With OFR2, we obtain for the point defect F_B in VB₂ [#164] (1 in 36) a DOS within ~0.4 eV of E_F of 0.414 states/eV per atom.